## CrVO4-type indium phosphate (Cmcm, orthorhombic), hydrogen interstitial defect (H_i)
r2SCAN with HSE06 band edges results
remark: further charges may be stable
(0/+1) CTL above the VBM: 4.02 eV
(0/+1) CTL below the CBM: 0.44 eV

## PX-phase lead titanate, vacancy on the lead sublattice (VPb)
HSE06 results
remark: further charges may be stable
(+1/+2) CTL above the VBM: 0.21 eV
(+1/+2) CTL below the CBM: 3.31 eV
(−2/+1) CTL above the VBM: 0.96 eV
(−2/+1) CTL below the CBM: 2.55 eV